Compound, Symmetry, System, Method, Remark, Result
SiH3SiHSiH3* → SiH3SiH* + SiH3* on Si-terminated NbSi2(10-12), -, -, RPBE//rev-vdW-DF2, -, "forward barrier Ea,fwd, referenced to the adsorbed reactant 0.22 eV"
Rh_5 on α-cristobalite SiO2(101) with 4.9 Cl/nm², -, lowest-energy flat-lying configuration, r2SCAN+rVV10, the flat form isn't level, smallest Rh-Rh separation within the cluster 2.32 Å; shortest distance to a surface Cl atom 2.45 Å; Q_Bader of the cluster 0.07 e; net Hirshfeld spin moment of the cluster 5.1 Bohr magnetons; adhesion energy relative to the free cluster frozen in its supported geometry (positive = bound) 1.52 eV
freestanding (111)-oriented cubic Fm-3m ZrO2 thin film with a thickness of 5 cation layers, -, "at +1.5% biaxial strain, bare, held to its symmetry", r2SCAN+rVV10, not checked against measurements, ΔE_bulk of the parent crystal at the same strain vs. the strain-free m-phase (P21/c) 152.1 meV per cation
"breaking of the Si-O bond in a cluster model of SiO2, Si(OH)3-OSiH3, on reaction with H2PO4⁻ in the aqueous phase", -, "3 additional explicit water molecules, 1 M etchant, associative mechanism", r2SCAN-D4/SMD//B3LYP-D4, this method missed its lab check; the change with temperature is unreliable, log10 of the Eyring rate constant per bond (s⁻¹) at 80 °C and 1 M etchant 2.5; log10 of the Eyring rate constant per bond (s⁻¹) at 160 °C and 1 M etchant 2.7
Mo(110): BH2OC(CH3)(CHC(CH3)(O))* -> BHOC(CH3)(CHC(CH3)(O))* + H*, -, -, RPBE//rev-vdW-DF2, -, "forward barrier Ea,fwd, referenced to the adsorbed reactant 0.17 eV; energy of the activated complex relative to the reactant in the gas phase -1.19 eV"
first transition state in the aqueous oxidation of the Si-Si bond of Si(OH)3-SiH3 (a cluster model of silicon) by HO2⁻, -, "3 further explicit waters, etchant at 1 mol/L, multistep oxidation; at this point: Si-O forms", B3LYP-D4/C-PCM, -, "Si-Si bond distance (bond to the leaving group) 2.339 Å; magnitude of the imaginary frequency ν‡ 74 cm^-1; r(Si–O, forming) 2.236 Å; ∠(forming bond, bond to LG) 79 °"
InCl(OH2) → InCl + H2O (gas phase), -, -, ωB97M-V//ωB97X-D3(BJ), not checked against measurements, bond dissociation energy D_0 0.37 eV
O_i in a-In-Zn-O (In:Zn = 1:1), -, -, HSE06 (relaxed in HSE06), "a learned potential made the glass; not checked against measurements, and a related check on crystals missed; the sites that gave a value needn't be typical", standard deviation over sites of the effective correlation energy U 0.33 eV
the aqueous cleavage of the Ge-H bond of GeH3-H by F⁻, -, "3 further explicit waters, etchant at 1 mol/L, direct path with no adduct", B3LYP-D4/C-PCM, this method missed its lab check; ωB97M-V's barriers for Ge and SiGe are far above those from measured etch rates, "Gibbs free energy rise ΔG (25 °C, between the two barrier-defining points of ωB97M-V) 169.4 kJ mol⁻¹"
monoclinic hafnia, -, "Hf vacancy defect (VHf), total magnetization (μB): 0 for q = -2, 1 for q = -3, metastable minimum for q = -3", HISS, one charge is never the lowest (negative U); this method missed its lab check, trap level Et − Ev (2-/3-) 2.81 eV; trap depth Ec − Et (2-/3-) 3.77 eV
"TiN(111), with a full layer of O in the places of the next N, and H on one O in three", -, "reaction O-H* + HfCpCl3 → O-Hf(C5H5)Cl2* + HCl (HfCpCl3 = trichloro(cyclopentadienyl)hafnium), 0.93 nm² cell, gas at 10 Pa", transition-state theory on r2SCAN+rVV10, not checked against measurements; other bonds change too, kB T² d ln k_des/dT for the gaseous product at 250 °C 0.31 eV; log10 of the attempt frequency for desorption of the volatile product in s⁻¹ at 250 °C 14.8; log10 of the desorption rate constant of the gaseous product in s⁻¹ at 250 °C 11.8
reaction Co(tmeda)Cl2* + Si* → Co(tmeda)Cl* + SiCl* on Si-terminated CoSi2(111), -, tmeda: tetramethylethylenediamine, optB88-vdW//rev-vdW-DF2, this method puts whole depositions too far uphill, ΔE_rxn (species adsorbed separately) -0.98 eV
V3B4, "Immm, orthorhombic", -, GGA-PBEsol, not checked against measurements, "specific Sharvin conductance, (111) plane 0.833 ×10¹⁵ S/m²; average Sharvin conductance per unit area over all plane orientations 0.832 ×10¹⁵ S/m²"
antipolar orthorhombic (Pbca) Hf0.5Zr0.5O2 co-doped with 3.12 cat.% Gd and 3.12 cat.% Ta, -, "stress-free, Hf15Zr15GdTaO64 SQS supercell, one configuration", r2SCAN+rVV10, -, effective coordination number of Gd 6.9; mean bond length around Gd 2.290 Å; effective coordination number of Hf 6.8; mean bond length around Hf 2.136 Å; effective coordination number of Zr 6.8; mean bond length around Zr 2.147 Å
[Ce(C2H5NO2)(OH)(H2O)5]³⁺ in aqueous solution, -, "distorted dodecahedral, singlet, ligand bound by 2 carboxyl O, protonated at amine N; ligand, in any protonation state: glycinate", ωB97M-V/SMD//B3LYP-D4 with no outer waters, -, partial charge on Ce from IAO population analysis 1.49 e; intrinsic atomic orbital charge on the glycinate ligand 0.53 e; mean q_IAO per H₂O ligand 0.22 e; sum of IAO atomic charges over the OH ligand -0.14 e; IAO partial charge of the most positively charged hydrogen atom 0.440 e
one Sb atom on free-standing monolayer 1H-WS2 with one W vacancy, -, -, rev-vdW-DF2 on r2SCAN+rVV10 geometries, the same calculation in r2SCAN+rVV10 missed its lab check, "E_bind at the most favourable binding site, free-atom reference, positive when bound 3.64 eV; energy at the penetration transition state, referenced to the free atom -1.36 eV; energy at the most stable site relative to an adatom on the pristine sheet -3.35 eV; energy difference between the penetration transition state and an adatom on the pristine sheet, positive if the transition state is higher -1.07 eV"
BaAl2, Fd-3m, r2SCAN structure, HSE06 hybrid DFT, -, "specific Sharvin conductance, (001) plane 0.497 ×10¹⁵ S/m²; specific Sharvin conductance, (110) plane 0.504 ×10¹⁵ S/m²; specific Sharvin conductance, (111) plane 0.505 ×10¹⁵ S/m²"
bare RuAl(110) surface, -, "Cl atom (in Cl3OW; bonded to W) of reacted WOCl4 (split into Cl3OW (on Al and Ru) and Cl (on Al and Ru)), adsorption density 1.00 nm⁻²", r2SCAN ΔSCF on r2SCAN+rVV10 geometries, "its lab check passed, but had no case like this; other products may be lower", "binding energy of the Cl 2p3/2 photoemission line (zero at the Fermi level, calibrated using one measured line) 198.55 eV"
zincblende gallium(III) arsenide, -, "Ru atom occupying a Ga lattice site (RuGa), M_tot = 1 μ_B at q = 0, M_tot = 2 μ_B at q = -1", HSE06 hybrid DFT, the spin is unsure; such values missed their lab check, emission FWHM at 0 K for hole capture in charge state -1 0.12 eV
HCOOH/amorphous InGaZnO4 adsorption system with a bare substrate, -, "molecular adsorption, coverage 0.86 nm⁻²", ωB97M-V//r2SCAN+rVV10, "not checked against measurements; one small patch, and a learned potential made the glass; at best metastable, as a reacted form is lower in r2SCAN+rVV10", ΔE_ads (negative means binding) -1.43 eV
nickel monoaluminide, "Pm-3m, cubic", at stoichiometry, r2SCAN + transition-state theory with r2SCAN vibrations, this method missed its lab check on diffusion in compounds; a lower path may exist, "Arrhenius activation energy of the Ni net-transport diffusion coefficient (not the tracer one) at 300 °C 3.50 eV; log10 D_Ni (cm²/s) at 100 °C, net transport, not tracer -47.3; log10 D_Ni (cm²/s) at 300 °C, net transport, not tracer -30.8; log10 D_Ni (cm²/s) at 400 °C, net transport, not tracer -26.3; pre-exponential term D0 of Ni diffusion (net transport, not tracer) 0.9 cm²/s; ΔV* for Ni diffusion (net transport, not tracer) 0.97 atomic volumes"
gas-phase reaction SiH3Ph → SiH2 + C6H6, -, -, PBE0-D3(BJ), not checked against measurements, one-step enthalpic barrier at 298 K 262.8 kJ mol⁻¹; activation entropy ΔS‡ at T = 298 K and p = 1 bar for a single step 6 J/(mol K)
amorphous Si3N4 with 4.3 NH2 and 4.3 NH per 100 Å² of surface, -, "tetrakis(ethylmethylamido)hafnium adsorbed on a full inhibitor layer of acetylacetone (enol) (bound by Hacac + NH2* → C5H7O2* + NH3; 3.4 per nm²), lateral cell area 1.16 nm², under 10 Pa of gas", transition-state theory on HSE06-D3(BJ)//r2SCAN+rVV10, not checked against measurements; one patch of a glass that a learned potential made; the slab has a lower form; with estimated vibrations, "log10 of the equilibrium fractional coverage by the intact molecule at 250 °C, ignoring reactions -10.7"
PO* → O* + P* on Si-terminated NiSi2(111), -, -, RPBE//rev-vdW-DF2, -, "forward barrier Ea,fwd, referenced to the adsorbed reactant 0.72 eV"
ordered Hf0.5Zr0.5O2, "Pc, monoclinic", "F-W pair (FO–WHf), ordered phase of the alloy, minimum-energy defect configuration at each q", r2SCAN meta-GGA, the supercell may bias an open shell's anisotropy; not checked against measurements, "lowest principal value of the force dipole tensor at defect charge q = +1, Fermi level at the top of the valence band (positive when it dilates the crystal) -6.4 eV; middle eigenvalue of the elastic dipole tensor, charge state +1, EF at the valence band maximum (positive for lattice expansion) -1.6 eV; largest principal value of the elastic dipole tensor in charge state +1 with the Fermi level at the VBM (positive for lattice expansion) 0.3 eV"
MgO, Fm-3m, "As on O's site, charge -1, no free-carrier scattering, 1e20 defects/cm³, 300 K, relaxation-time approximation", PBEsol (partly with r2SCAN force constants) + T-matrix and Boltzmann transport, the same calculation in r2SCAN missed its lab check on dopants that give free carriers; the defect's scattering is probably a little low, phonon frequency at 50% thermal conductivity accumulation 5.4 THz; cutoff phonon mean free path for 50% accumulation of κ_lat 28 nm
amorphous Si4O5N2, -, "one HCl molecule, at one cell's bottleneck, in a ring of 8 Si, 4 N and 4 O atoms, centred 1.86 Å from the nearest atom of the undisturbed glass, closest contact H to O 2.03 Å", transition-state theory on r2SCAN+rVV10, "not checked against measurements; a learned potential made the glass; for the intact gas, which may also react with the glass; uncertain by an order of magnitude or more; a real film may be far more permeable", "log10(P in mol/m/s/Pa) for the given cell, dilute-gas regime, 25 °C -65.4; log10(P in mol/m/s/Pa) for the given cell, dilute-gas regime, 200 °C -47.1; log10(P in mol/m/s/Pa) for the given cell, dilute-gas regime, 400 °C -37.8; log10(P in mol/m/s/Pa) for the given cell, dilute-gas regime, 900 °C -28.3"
"Hf(NMe2)4 adsorbed on Si0.5Ge0.5(100), with OH on each dimer's Si and H on its Ge, on alternate sides of the row", -, "coverage 0.82 per nm², reacted: HfC8H25N4 (with H from the surface, on O)", RPBE-D3//r2SCAN+rVV10, not checked against measurements; one random arrangement of the alloy; other products may be lower, "energy of reactive adsorption from the gas phase, negative for exothermic adsorption -2.29 eV"
isolated AlN(11-20) slab of 12 cation planes built from the P6_3mc wurtzite phase, -, adsorbate-free, one-shot HSE06 on r2SCAN+rVV10 orbitals and geometries, not checked against measurements; the k-mesh can miss a band edge, average ionization potential of the two surfaces 6.70 eV; electron affinity χ (two-surface average) 2.22 eV; calculated energy band gap (counting any surface states) 4.5 eV
the aqueous cleavage of the Ti-N bond of Ti(OH)3-NH2 (a cluster model of the oxidised surface of a nitride of Ti) by HCl, -, "3 further explicit waters, etchant at 1 mol/L, its parts already together, a path on which the metal first binds the new group", r2SCAN-D4/SMD//B3LYP-D4, this method missed its lab check; includes the metal's uptake of water; the metal may hold too few waters, free energy of the product complex with respect to the isolated reactants at 25 °C -48.1 kJ mol⁻¹
pair of neutral K and Au atoms in vacuum, -, "zero of energy at infinitely separated atoms, lowest electronic state obtained", scalar-relativistic CCSD(T), not checked against measurements, V(r = 1.6 Å) 11.89 eV; V(r = 1.8 Å) 4.463 eV; V(r = 2 Å) 0.849 eV; V(r = 2.2 Å) -1.024 eV; V(r = 2.4 Å) -1.997 eV
"conversion of surface-bound cyclo[CH(O)CHCHCHCH] to cyclo[CCHCH(O)CHCH] by O adatoms, with OH* as co-product, on W(110)", -, -, harmonic transition-state theory on rev-vdW-DF2, this method missed its lab check on barriers, log10 of the forward reaction rate per site in s⁻¹ at unit coverages and 200 °C -2.9; log10 of the forward reaction rate per site in s⁻¹ at unit coverages and 300 °C -0.1; log10 of the forward reaction rate per site in s⁻¹ at unit coverages and 400 °C 1.9; base-10 logarithm of the per-site reverse rate constant in s⁻¹ at 300 °C and unit coverages 9.1